Calculated properties

Formula; Symmetry; System; Method; Remark; Result
LaCl3(10-10) surface; -; reaction La(SCH3)2* + Cl* + CH3SH(g) → La(SCH3)3* + HCl(g) at a top La atom (originally bonded to 8 Cl), lateral cell area of 1.96 nm²; r2SCAN+rVV10; not checked against measurements; reaction energy for uptake of the ligand 0.47 eV
gaseous Mg(OH)2; -; name: dihydroxomagnesium; G0W0@ωB97X-D3(BJ)//ωB97X-D3(BJ); not checked against measurements; "binding energy of the occupied level numbered 2 from the HOMO, degenerate sets counted once 15.9 eV; binding energy of the occupied level numbered 3 from the HOMO, degenerate sets counted once 16.4 eV; binding energy of the occupied level numbered 4 from the HOMO, degenerate sets counted once 29.4 eV"
aqueous In–As oxidation reaction between H2O2 and the In(OH)2(H2O)–AsH2 molecular cluster model of InAs; -; explicit solvation by 3 extra waters, 1 molar etchant, oxidation in more than one elementary step; LC-ωPBE-D3(BJ)/SMD//B3LYP-D4; "this method missed its lab check; includes the metal's uptake of water; the metal may hold too few waters"; "Gibbs energy of the intermediate relative to the separated reactants (with the bond whole and no new group other than water on the metal after the oxidant has split, 25 °C) -277.0 kJ/mol; ΔG‡(TS2) with respect to the separated reactants for In–As bond scission at 25 °C -268.1 kJ/mol"
ordered In0.5Al0.5P; P-4m2, no. 115; Bi incorporated on the In sublattice (Bi_In); DD-RSH-CAM; -; "zero-phonon line (ZPL) for electron capture at q = +1 1.30 eV; Franck-Condon shift d_FC for capture of an electron by a center of charge +1 0.18 eV; average phonon energy ⟨ħω⟩ for electron trapping at a defect of charge +1 40 meV; lower bound on the Huang–Rhys factor S for electron capture in charge state +1 4.6; classical NMP barrier (e⁻ capture, initial charge state +1) 1.72 eV; PL peak position for radiative electron capture by the +1 charge state 1.12 eV"
zinc-blende InP; F-43m; N on P's site next to a vacancy of In, charge -2, spin 1/2, about Cs symmetry, nucleus: P with 3 In at 2.55 to 2.56 Å, with the most spin; HSE06; -; "site spin magnetisation (Voronoi-cell integration) 0.765 electrons; atomic s spin population ρ_s (PAW sphere) 0.021 electrons; p-orbital spin population in the atom's PAW sphere 0.377 electrons; d-projected spin magnetization within the atom's PAW sphere -0.001 electrons"
Mo; Im-3m, no. 229; Mo-site Fe at an edge dislocation with b ∥ ⟨100⟩, b = ⟨100⟩, line direction ⟨011⟩, slip plane (011), defect spacing of 8.9 Å along the line; RPBE on PBEsol geometries; the same calculation in r2SCAN missed its lab check in other metals; defect–dislocation binding energy, positive for attraction 1.34 eV
amorphous ternary oxide containing indium and gallium in a mole ratio of 1 to 5; -; "Ga atom (with a share of the trapped electrons; neighbours O at 1.84, 1.90 and 1.94 Å; nearest metal Ga at 2.42 Å; 1.64 Å from the defect) at an O vacancy (charge 0; the missing O was bonded to 3 Ga; nearest metals Ga at 1.5 Å, Ga at 1.6 Å, Ga at 2.3 Å, In at 3.5 Å and Ga at 3.7 Å)"; r²SCAN; "such values missed their lab check; a learned potential made the glass"; "gallium-71 quadrupolar coupling C_Q -20.3 MHz; asymmetry parameter of the nuclear quadrupole interaction 0.68"
hydroxylated m-ZrO2(001) (7.5 bridging OH nm⁻²) after exchange of 1.9 OH nm⁻² for F; -; reaction OH(surface) + 1/2 F2(g) → F(surface) + 1/2 O2(g) + 1/2 H2(g), lateral cell area of 1.07 nm²; RPBE//r2SCAN+rVV10; not checked against measurements; mean differential reaction energy over the range from zero to this coverage -0.92 eV